DFT results

Within DFT (r2SCAN), CaInF5 (space group C2/c) is found to have an electronic contribution to the dielectric constant of 2.06, an ε_ion of 4.94, a real part of the refractive index of 1.43, a birefringence of 0.016, a sub-gap reflectivity R of 0.032 and an electronic polarizability of 7.03 Å³ per formula unit.

Ag3SiF7 (space group #8) was studied in DFT (r2SCAN), where its elastic constant C44 equals 20.1 GPa, its elastic constant C55 equals 12.7 GPa, its elastic constant C66 equals 12.8 GPa, its elastic constant C15 equals 0.4 GPa, its elastic constant C25 equals -8.5 GPa and its elastic constant C35 equals 3.1 GPa.